DFT results

compound; system; functional; remark; log10 of the equilibrium fractional coverage by the intact molecule, ignoring reactions (250 °C)
bare Ru(0001); "(cyclopentadienyl)tris(dimethylamido)hafnium adsorbed on a full inhibitor layer of hexafluoroacetylacetone (enol) (bound by Hhfac → C5HO2F6* + ½ H2; 2.5 per nm²), 1.57 nm² cell, gas at 10 Pa"; transition-state theory on rev-vdW-DF2//r²SCAN+rVV10; "not checked against measurements; with estimated vibrations"; -9.4
bare copper(111); "tricarbonyl(trimethylenemethane)ruthenium adsorbed on a full inhibitor layer of diethyl sulfide (bound by Et2S → C4H9S* + ½ H2; 2.7 per nm²), 1.48 nm² cell, gas at 10 Pa"; transition-state theory on rev-vdW-DF2//r²SCAN+rVV10; "not checked against measurements; with estimated vibrations"; -11.4
amorphous SiO2 with 4.1 OH per nm²; "tetrakis(dimethylamido)hafnium adsorbed on a full inhibitor layer of (3-aminopropyl)triethoxysilane (bound by APTES + H* → SiC7H18NO2* + C2H6O; 1.4 per nm²), 1.45 nm² cell, gas at 10 Pa"; transition-state theory on r²SCAN+rVV10; "not checked against measurements; one patch of a glass that a learned potential made; the slab has a lower form; with estimated vibrations"; -8.9
bare tungsten(110); "tetrakis(tert-butoxo)hafnium adsorbed on a full inhibitor layer of (dimethylamino)trimethylsilane (bound by SiMe3(NMe2) → SiC5H14N* + ½ H2; 2.0 per nm²), less one molecule per cell,, 1.48 nm² cell, gas at 10 Pa"; transition-state theory on r²SCAN+rVV10; "not checked against measurements; with estimated vibrations"; -5.1
a-HfO2 with an OH site density of 6.7 sites/nm²; "HfCl4 adsorbed on a full inhibitor layer of trimethoxy(propyl)silane (bound by Si(nPr)(OMe)3 + H* → SiC5H13O2* + CH4O; 2.5 per nm²), less one molecule per cell,, 1.19 nm² cell, gas at 10 Pa"; transition-state theory on rev-vdW-DF2//r²SCAN+rVV10; "not checked against measurements; one patch of a glass that a learned potential made; with estimated vibrations"; -0.2
TiN(111), with a full layer of O in the places of the next N, and H on one O in three; acetic acid adsorbed, 0.93 nm² cell, gas at 10 Pa; transition-state theory on optB88-vdW//r²SCAN+rVV10; not checked against measurements; -4.0
a-Al2O3 with an OH site density of 7.2 sites/nm²; acetylacetone (enol) adsorbed, 1.11 nm² cell, gas at 10 Pa; transition-state theory on ωB97M-V//r²SCAN+rVV10; "not checked against measurements; one patch of a glass that a learned potential made; the slab has a lower form"; -1.2
OH- and NH-terminated β-Si3N4(0001) (6.0 OH/nm², 6.0 NH/nm²); MoCl5 adsorbed, 1.50 nm² cell, gas at 10 Pa; transition-state theory on r²SCAN+rVV10; "not checked against measurements; includes a surface proton's move; the slab has a lower form"; 0.0
amorphous WO3 with 4.1 OH/nm² (model of the native oxide on W); dicarbonyl(cyclopentadienyl)(ethyl)ruthenium adsorbed, 1.46 nm² cell, gas at 10 Pa; transition-state theory on r²SCAN+rVV10; "not checked against measurements; one patch of a glass that a learned potential made"; -7.2
a-TiO2 with an OH site density of 4.1 sites/nm²; "tricarbonyl(trimethylenemethane)ruthenium adsorbed on a full inhibitor layer of acetic acid (bound by AcOH + OH* → C2H3O2* + H2O; 4.1 per nm²), less one molecule per cell,, 1.46 nm² cell, gas at 10 Pa"; transition-state theory on optB88-vdW//r²SCAN+rVV10; "not checked against measurements; one patch of a glass that a learned potential made; with estimated vibrations"; -5.1
bare cobalt(0001); "bis(cyclopentadienyl)cobalt adsorbed on a full inhibitor layer of aniline (bound by aniline → C6H6N* + ½ H2; 2.0 per nm²), less one molecule per cell,, 1.47 nm² cell, gas at 10 Pa"; transition-state theory on r²SCAN+rVV10; "not checked against measurements; with estimated vibrations"; -3.5